We ran ωB97M-V without VV10//ωB97X-D3(BJ) on gaseous Se(vinyl)2 (name: divinylselenium) and found that its permanent dipole moment is 0.87 D.
When cleavage on the (100) plane of PbS (space group Fm-3m) (cut between atomic planes 2.99 Å apart, with Pb and S outermost on both sides) is calculated with r2SCAN (remark: on a k-mesh that may miss the band edges), the calculated band-gap energy at an unrelaxed cleavage opening of 1.4 Å is 1.12 eV, the calculated band-gap energy at an unrelaxed cleavage opening of 1.9 Å is 1.17 eV, the calculated band-gap energy at an unrelaxed cleavage opening of 2.6 Å is 1.26 eV and the calculated band-gap energy at an unrelaxed cleavage opening of 3.6 Å is 1.25 eV.
We ran r2SCAN-D4//PBE0-D3(BJ) on the gas-phase reaction Zn(OtBu)2 + NH3 → Zn(NH2)(OtBu) + tBuOH (remark: not checked against measurements) and found that its ΔrH(298 K) is 22.4 kJ/mol.
When a shorted capacitor of polar (Pca21) Hf0.5Zr0.5O2 (001) between C-ended TiC(111) electrodes (8 cation planes thick, ordered alloy, rock-salt TiC strained to fit the film, single domain, polarization counted from cubic fluorite) is calculated with HSE06 band edges on the r2SCAN+rVV10 line-up (remark: this method missed its lab check; an electrode reconstructed; an interface reacted), the Φn (P pointing away from the interface) is 2.41 eV, the Schottky barrier for electrons ΦBn (P toward the contact) is 2.62 eV, the Φp (P pointing away from the interface) is 3.41 eV and the hole Schottky barrier height with polarization pointing toward the interface is 3.19 eV.